Simulation summary

NbWS2Se2 (space group P-6m2), neutral O interstitial, 24-atom cell, from the pure elements by DFT-PBE (remark: doubtful: it includes the strain energy of another functional's geometry) -> formation enthalpy -0.12 eV
TiIrO4 (space group Cmmm) by DFT-PBE (remark: without LO-TO splitting) -> highest phonon wavenumber at q = 0 (without LO–TO splitting) 742 cm-1
rhombohedral NiO8SiTiZn3 (space group R3m) by rigid-ion Morse (force field) -> Hill shear modulus 85.31 GPa, aggregate Young's modulus Y (VRH) 220.4 GPa, highest phonon frequency at q = 0 for the cell used in the calculation 880.8 cm-1, excess enthalpy over a mechanical mixture of F-43m Ni4TiSiO8 and F-43m Zn4TiSiO8 0.028 meV per atom, Poisson's ratio (Hill) 0.292, polycrystalline longitudinal elastic wave velocity vl 7.299 km s⁻¹
zinc-blende InSb, (110) facet, 7.0 Å film by BLYP -> CBM depth below vacuum 3.98 eV [observed: electron affinity 4.59 eV (single crystal, (110) face, photoelectric threshold minus gap)]
Mo2SeTe3 (space group Pm), sheet, 1 layer by DFT (LDA) -> mean density of states in a window of roughly ±0.2 eV centred on EF 0.330 states/eV per atom
HfZrTi2O8 (space group P2) by DFT-PBE -> highest phonon frequency at q = 0 for the cell used in the calculation 788.1 cm-1, excess enthalpy over a mechanical mixture of P2/c HfTiO4 and P2/c ZrTiO4 0.143 meV per atom
rhombohedral CHfNZr (space group R3m), (11-20) facet, 9.7 Å film by DFT-r2SCAN -> work function 3.08 eV
Au, (111) film, about 12 Å thick, with Ag for the outermost Au by DFT-r2SCAN -> work function 4.54 eV
trigonal GeSiSn2 (space group P3m1), neutral Sn vacancy (next to 4 Sn), 32-atom cell, from the pure elements by RPBE (remark: doubtful: it includes the strain energy of another functional's geometry) -> formation enthalpy -0.01 eV
orthorhombic FeMnNi2 (space group Pmmm), (110) facet, 8.3 Å film by LDA (VWN) (remark: doubtful: it includes the strain energy of another functional's geometry) -> γ_surf 2.42 J m-2
monoclinic AlGaS3 (space group Cm), (010) facet, 3.6 Å film by PBE+D3(BJ) (remark: doubtful: it includes the strain energy of another functional's geometry) -> γ_surf 0.56 J m-2
ε-FeSi-type NiSi by DFT-PBEsol -> cell length a 4.468 Å